Task: estimate the r2SCAN+rVV10 result for NbCl5 adsorbed on α-cristobalite SiO2(101) with 4.9 single silanols per nm² (coverage 0.61 per nm², intact).
Answer: distortion energy of the surface on adsorption 0.25 eV, adsorbate deformation energy 0.36 eV, interaction energy of the deformed adsorbate and surface -1.69 eV, non-local dispersion part of the adsorption energy -0.42 eV, change in zero-point energy upon adsorption 0.02 eV and highest-frequency harmonic mode of the adsorbate 424 cm-1

Q: What does DFT (r2SCAN) give for interstitial O in amorphous In-Zn oxide (In:Zn = 1:3) (at a site where it rests at charge 0 as a peroxide ion, with O bonded to Zn at 1.98 Å, In at 2.13 Å, and O bonded to Zn at 1.95 Å, Zn at 2.16 Å, Zn at 2.19 Å, Fermi level at the conduction band minimum, against ½O2) (remark: a learned potential made the glass; not checked against measurements, and a related check on crystals missed; one site in one model)?
A: The charged-state formation energy (q = 0) is 0.74 eV and the charged-state formation energy (q = -2) is -0.52 eV.

Task: estimate the DFT (r2SCAN) result for an O atom (bonded to 1 Ga and 2 Zn; 2.69 Å from the defect) at an O vacancy holding one H (charge +1; as H on metal; the missing O was bonded to 2 In and 1 Zn; nearest metals In at 2.0 Å, Zn at 2.1 Å, In at 2.1 Å, Ga at 3.5 Å and In at 3.5 Å) in amorphous In-Ga-Zn oxide (In:Ga:Zn = 4:2:3) (remark: not checked against measurements; a learned potential made the glass; without the cell's charged background, about 0.2 eV higher per unit of positive charge; with the core hole its sign may differ).
Answer: initial-state contribution to the O 1s binding energy shift from the average over O atoms in the defect-free film -0.14 eV and initial-state oxygen 1s core-electron binding energy minus that of the same atom without the defect 0.37 eV

Task: estimate the DFT (r2SCAN) result for an O atom (bonded to 1 In and 2 Zn; 2.50 Å from the defect) at interstitial H (charge -1; as H on metal; nearest metals Zn at 1.7 Å, Zn at 1.8 Å, Zn at 2.9 Å, In at 3.0 Å and Ga at 3.6 Å) in reduced-density amorphous InGaZnO4 (ρ = 5.24 g cm⁻³) (remark: not checked against measurements; a learned potential made the glass; usually not the lowest form at this charge; includes a lasting rearrangement of the glass; without the cell's charged background, about 0.2 eV higher per unit of positive charge; with the core hole its sign may differ).
Answer: initial-state contribution to the O 1s binding energy shift from the average over O atoms in the defect-free film -0.71 eV and initial-state oxygen 1s core-electron binding energy minus that of the same atom without the defect -0.41 eV

Q: What does harmonic transition-state theory on optB88-vdW//rev-vdW-DF2 give for CH3N(CH2)CH2CH2N(CH3)CH3 ligand loss, Co(CH3N(CH2)CH2CH2N(CH3)CH3)Cl2* → CoCl2* + CH3N(CH2)CH2CH2N(CH3)CH3*, on the Co/Si-terminated (100) face of CoSi (remark: the same calculation in rev-vdW-DF2 missed its lab check on barriers; no saddle, as the path falls straight to the products)?
A: The log10 of the forward rate constant in s⁻¹ at 200 °C is 13.0, the log10 of the forward rate constant in s⁻¹ at 300 °C is 13.1, the log10 of the forward rate constant in s⁻¹ at 400 °C is 13.1 and the common logarithm of the rate constant of the back reaction in s⁻¹ per site, at 300 °C and unit coverages is 10.1.

Q: What does r2SCAN+rVV10 give for one Li atom on free-standing graphene with a divacancy whose 4 rim atoms each carry one H (remark: not checked against measurements)?
A: The ΔE‡ for passage through the sheet, relative to the landing site is 0.66 eV.

Task: estimate the hybrid DFT (HSE06) result for P21/c ZrO2 with 12.5% of the cations replaced by Gd, charge-balanced by O vacancies at 3.12% site concentration (0 GPa, Zr28Gd4O62 quasirandom supercell, single configuration).
Answer: mean strain-clamped static permittivity, electronic plus ionic 19.4, lowest principal static κ at fixed strain 16.9, middle principal static relative permittivity at fixed strain 19.8 and ε_max^S (static, largest principal value) 21.5

Q: What does ωB97M-V//ωB97X-D3(BJ) give for the gas-phase dissociation AlMe2(NHMe)⁺ → AlMe2 + NHMe⁺ (rearranged) (remark: not checked against measurements)?
A: The dissociation energy D_0 is 2.16 eV.

Task: estimate the r2SCAN-D4//ωB97X-D3(BJ) result for the gas-phase dissociative electron attachment e⁻ + W(NtBu)2(NMe2)2 → W(NtBu)2(NMe2) + NMe2⁻ (remark: not checked against measurements).
Answer: thermochemical threshold at 0 K 3.12 eV

Task: estimate the BEEF-vdW on rev-vdW-DF2 geometries result for an ordered monolayer of the phosphonic acid C2H7O3P (R-PO(OH)2 → RPO3H* + H*, R = ethyl, H* on a surface anion) on pristine α-Al2O3(0001) (molecules packed at 3.41 per nm², 2 to a cell) (remark: not checked against measurements; protons moved, so the layer isn't quite the equation's product; includes a rearrangement of the surface).
Answer: reaction energy per molecule relative to the uncoated surface and gas-phase molecules (negative = favorable) -3.39 eV

Task: estimate the PBE0-D3(BJ)//ωB97X-D3(BJ) result for the gas-phase dissociation Ti(CH2SiMe3)Cl3 → TiCl3 + CH2SiMe3 (remark: not checked against measurements).
Answer: bond dissociation energy at 0 K 2.35 eV

Task: estimate the rev-vdW-DF2 with HSE06 band edges result for a lithium interstitial in tellurium-I (Δμi = 0 for all elements, relative to the elemental phases) (remark: an unsure finite-size correction; a lower state may be missing; not checked against measurements).
Answer: energy of defect formation with the Fermi level at the gap centre -0.99 eV and q minimizing the formation energy E_f(q) at EF = Eg/2 above the VBM 1 e

Task: estimate the PW6B95-D3(BJ)//ωB97X-D3(BJ) result for the homogeneous gas-phase protolytic reaction between Al(C2H5)3 and CH3OH producing Al(C2H5)2(CH3O) and C2H6.
Answer: ΔH_rxn at 298 K -155.3 kJ/mol

Q: What does DFT (r2SCAN) give for Co at the Σ3 (111)[1-10] symmetric tilt grain boundary in bcc W (substituting on the most compressed W site, one solute atom per 0.70 nm²) (remark: this method missed its lab check)?
A: The segregation energy relative to a substitutional site in bulk W (negative = favorable segregation) is -1.36 eV.

Q: What does PBEsol + defect scattering theory give for a carbon atom occupying a silicon lattice site in orthorhombic LuSi (lutetium monosilicide) (Cmcm) (remark: not checked against measurements; another form has nearly the same energy)?
A: The isotropic average of the dilute-limit defect resistivity per at.% is 19.0 μΩ cm per at.%.

Task: estimate the ωB97X-D3(BJ) result for the gas-phase protolysis transition state [MoCl4···(CH3)2NNH2]‡ leading to Mo(CH3N(CH3)NH)Cl3 + HCl (triplet PES).
Answer: imaginary frequency magnitude 205 cm-1, Hirshfeld partial charge summed over the first reactant's atoms -0.24 e and net spin population on the first reactant fragment 1.95

Q: What does r2SCAN+rVV10//rev-vdW-DF2 give for the reaction SiHI* → SiI* + H* on Ni/Si-terminated NiSi(111) (remark: not checked against measurements)?
A: The reaction energy relative to isolated adsorbed species, without coadsorbate interactions is -1.06 eV.

Q: What does rev-vdW-DF2 give for a 5-layer stack of BN in Ab Ca Ac Cb Bc stacking (stacking listed bottom to top, anions in uppercase) (remark: not checked against measurements)?
A: The VBM relative to the vacuum level above is -5.918 eV and the conduction band minimum relative to the top vacuum level is -1.736 eV.

Task: estimate the HSE06 on r2SCAN geometries result for an H on metal at an O vacancy holding one H (charge +1) in amorphous oxide of Ga and Zn in the atomic ratio 1:1 (remark: such values missed their lab check, which had only other elements; a learned potential made the glass; some sites include a lasting rearrangement of the glass).
Answer: absolute ²H quadrupole coupling constant C_Q, averaged over 6 sites 0.070 MHz, lowest absolute value of C_Q(²H) across 6 sites 0.056 MHz, maximum magnitude of the ²H quadrupolar coupling constant C_Q over 6 sites 0.109 MHz and 1σ dispersion in the magnitude of C_Q (e²qQ/h) for ²H over 6 sites 0.020 MHz

Q: What does r2SCAN+rVV10 give for the reaction La-O + H2O → La-OH + H-O of one molecule with one La-O bond in amorphous LaAlO3 (at one 2.22 Å bond picked for a low transition state and for a low product, with the attacked La bonded to 6 O, and the leaving O to 3 La at angles of 118° and 127° to the bond) (remark: this method missed its lab check on reaction energies; a learned potential made the glass; other bonds change too; the search is unsure in glasses with a metal; the molecule falls apart with no barrier; the attacked bond doesn't fully break)?
A: The ΔrG at 25 °C and gas partial pressures of 1 bar each is -1.23 eV, the ΔrG at 400 °C and gas partial pressures of 1 bar each is -0.58 eV and the ΔrG at 900 °C and gas partial pressures of 1 bar each is 0.24 eV.

Q: What does PBEsol ΔSCF on r2SCAN geometries give for an Al atom (bonded to 5 O at 1.80 to 2.06 Å and 1 N at 2.06 Å; 2.1 Å into the amorphous Al2O3 from the electrode's outer plane) in a stack of amorphous Al2O3 between TiN(001) electrodes (remark: atoms' shifts narrowly missed their lab check; one small model of the interface; the stack has a lower, rebuilt form; the oxide's binding energies are probably too high)?
A: The Fermi-level-referenced Al 2p binding energy (calibrated with one measured line) is 74.98 eV.

Task: estimate the harmonic transition-state theory on RPBE//rev-vdW-DF2 result for *CH2C → *CHC + *H on the Si/Ti-terminated Ti5Si3(0001) facet (remark: its magnetic state may differ from rev-vdW-DF2's; the program warned about an electronic state).
Answer: log10 of the forward rate constant in s⁻¹ at 200 °C 9.9, log10 of the forward rate constant in s⁻¹ at 300 °C 10.4, log10 of the forward rate constant in s⁻¹ at 400 °C 10.7 and common logarithm of the rate constant of the back reaction in s⁻¹ per site, at 300 °C and unit coverages -4.5

Q: What does PBE0-D3(BJ)//ωB97X-D3(BJ) give for the gas-phase dissociative ionization e⁻ + SiHFI2 → SiFI2 + H⁺ + 2 e⁻ (remark: not checked against measurements)?
A: The thermochemical threshold at 0 K is 17.15 eV.

Q: What does DFT-PBEsol give for germanium diffusing interstitially in MgO (magnesium monoxide) (path: the lowest for long-range travel within one plane, charge 0) (remark: not checked against measurements)?
A: The ΔP_min, lowest principal value of the transition-state elastic dipole tensor less the orientational average of the ground-state one (P > 0 for expansion) is -13.9 eV, the second-largest eigenvalue of the migration dipole tensor P_sad − ⟨Pgs⟩, ground state averaged over its orientations, positive sign for dilation is 2.9 eV and the largest principal value of the saddle-point elastic dipole tensor relative to the orientationally averaged ground-state dipole tensor (positive for lattice expansion) is 14.8 eV.